Simulation summary

According to BEEF-vdW, BiSbSSe2 in Pm has a highest Γ-point phonon frequency of the simulation cell of 239.2 cm^-1 and an energy relative to the composition-weighted average of Sb2SSe2 and Bi2SSe2 in their R3m forms of 0.632 meV/atom.

According to LDA+SOC, Ta2Mo3 in P4/mmm has a density of states N(E) averaged over approximately EF ± 0.4 eV of 0.618 states/eV per atom.

According to r²SCAN, a substitutional Au impurity at the W site (Au_W) in WAlO4 (tungsten aluminum oxide) in C2/m (1/6 substitution) (remark: doubtful) has a computed largest energy gap near the Fermi level of 0.754 eV.

According to DFT-LDA, Sc4FeCoSi2Ge2 in Cm has a computed band-gap energy of 0.00 eV.

At the r²SCAN level, B substituting for C (site 6 of 6) in Ge3Si5C6 in P1 (1 in 12) shows a density of states N(E) averaged over approximately EF ± 0.4 eV of 0.025 states/eV per atom.

At the r²SCAN level, the (110) facet of CaZnIn4 intermetallic in Cmcm (film thickness 8.6 Å) shows a surface energy γ of 0.59 J/m².

At the AM05 level, a substitutional Co impurity at the Ru site (Co_Ru) (next to 7 Ru and 6 Si) in Ru5Si3 (ruthenium silicide) in Pbam (1/20 substitution) shows a density of states N(E) averaged over approximately EF ± 0.4 eV of 0.776 states/eV per atom.

According to GGA-PBEsol, a substitutional In impurity at the Ca site (In_Ca) (site 2 of 2) in two-layer pseudowollastonite (calcium metasilicate) (1/6 substitution) has a total magnetization of the cell of 1 Bohr magnetons.